{"compound": "IrGe4", "space_group": "#152", "method": "DFT (PBEsol)", "density of states within about 0.4 eV of the Fermi level [states/eV per atom]": 0.253}
{"compound": "Ge4Si5C3", "space_group": "#156", "method": "v2-sregTM", "density of states within about 0.4 eV of the Fermi level [states/eV per atom]": 0.160}
{"compound": "Pd3Te2Se2", "space_group": "#8", "method": "rev-vdW-DF2", "density of states within about 0.4 eV of the Fermi level [states/eV per atom]": 0.513}
{"compound": "Zr5Ge3", "space_group": "#193", "system": "Ta_Zr (15-fold site), dopant: Ta, 10%", "method": "HSE03", "density of states within about 0.4 eV of the Fermi level [states/eV per atom]": 0.489}
{"compound": "La3Pt2Ge4", "space_group": "#12", "system": "Lu_La (site 2 of 2), dopant: Lu, 16.7%", "method": "r²SCAN+SOC", "density of states within about 0.4 eV of the Fermi level [states/eV per atom]": 0.454}
{"compound": "RhCu2Al4", "space_group": "#65", "method": "HSE06 hybrid DFT", "density of states within about 0.4 eV of the Fermi level [states/eV per atom]": 0.185}
{"compound": "Hf2TiC3", "space_group": "#164", "system": "P_C (site 3 of 4), 1 in every 24 substituted", "method": "DFT-LDA", "density of states within about 0.4 eV of the Fermi level [states/eV per atom]": 0.169}
{"compound": "Zr3Ti3GaSb2", "space_group": "#189", "system": "Hf_Ti, dopant: Hf, 16.7%", "method": "MS-PBEl", "density of states within about 0.4 eV of the Fermi level [states/eV per atom]": 0.556}
{"compound": "Zr3NbC2N2", "space_group": "#166", "system": "V_Zr^{0} (next to 3 C and 3 N), 32-atom supercell", "method": "vdW-DF2", "density of states within about 0.4 eV of the Fermi level [states/eV per atom]": 0.287}
{"compound": "SrMgIrO6", "space_group": "P312", "system": "neutral Sr interstitial, 27-atom cell", "method": "r2SCAN meta-GGA", "density of states within about 0.4 eV of the Fermi level [states/eV per atom]": 0.634}
{"compound": "Zr2RuRh", "space_group": "Amm2", "method": "r2SCAN meta-GGA", "density of states within about 0.4 eV of the Fermi level [states/eV per atom]": 0.487, "shear modulus (Hill average) [GPa]": 58.77, "Young's modulus (Hill average) [GPa]": 158.8, "Poisson's ratio (Hill average)": 0.351, "longitudinal speed of sound in a polycrystal [km/s]": 5.335, "transverse speed of sound in a polycrystal [km/s]": 2.555}
{"compound": "Mg14GaSn", "space_group": "#187", "system": "N_i^{0}, 32-atom supercell", "method": "r²SCAN+SOC", "density of states within about 0.4 eV of the Fermi level [states/eV per atom]": 0.375}
{"compound": "Ti2GaN", "space_group": "P63/mmc", "system": "Mo substituting for Ti, 1 in 16", "method": "HSE06 hybrid DFT", "density of states within about 0.4 eV of the Fermi level [states/eV per atom]": 0.319}
{"compound": "gray tin (tin)", "system": "Cu_Sn, 1 in every 32 substituted", "method": "r2SCAN meta-GGA", "density of states within about 0.4 eV of the Fermi level [states/eV per atom]": 0.269}
{"compound": "Sn2Ag3AuIn2Bi2", "space_group": "#156", "method": "r²SCAN+D3(BJ)-ATM", "density of states within about 0.4 eV of the Fermi level [states/eV per atom]": 0.379}
{"compound": "Sc2Rh5P2", "space_group": "#123", "system": "V_P^{0}, 36-atom supercell", "method": "r²SCAN+SOC", "density of states within about 0.4 eV of the Fermi level [states/eV per atom]": 0.559}
{"compound": "PtNiCu2Al6", "space_group": "P3m1", "system": "Si substituting for Al (site 6 of 6), 1 in 24", "method": "r²SCAN+rVV10+SOC", "density of states within about 0.4 eV of the Fermi level [states/eV per atom]": 0.192}
{"compound": "Y2CoNiB2N2", "space_group": "P-4m2", "system": "Cd substituting for Co, 1 in 4", "method": "DFT-LDA", "density of states within about 0.4 eV of the Fermi level [states/eV per atom]": 0.371}
{"compound": "Pt3TeSSe4", "space_group": "#156", "method": "r2SCAN meta-GGA", "density of states within about 0.4 eV of the Fermi level [states/eV per atom]": 0.228}
{"compound": "A15 V3Au", "space_group": "Pm-3n", "method": "vdW-DF-C09", "density of states within about 0.4 eV of the Fermi level [states/eV per atom]": 1.417}
{"compound": "ordered SnS1.25Te0.75", "space_group": "#156", "system": "V_S^{0} (site 3 of 5), 36-atom supercell", "method": "HSE06+D3(BJ)", "density of states within about 0.4 eV of the Fermi level [states/eV per atom]": 0.340}
{"compound": "ordered In0.8Ga0.2Te0.6Se0.4", "space_group": "#8", "system": "V_Se^{0} (next to 3 Ga and 3 In), 30-atom supercell", "method": "HSE06 hybrid DFT", "density of states within about 0.4 eV of the Fermi level [states/eV per atom]": 0.310}
{"compound": "rocksalt scandium monoselenide", "space_group": "#225", "system": "La_Sc, 1 in every 16 substituted", "method": "SG4", "density of states within about 0.4 eV of the Fermi level [states/eV per atom]": 0.615}
{"compound": "Ba2Pt3Zn6", "space_group": "#157", "system": "H_i^{0}, 33-atom supercell", "method": "HSE06 hybrid DFT", "density of states within about 0.4 eV of the Fermi level [states/eV per atom]": 0.305}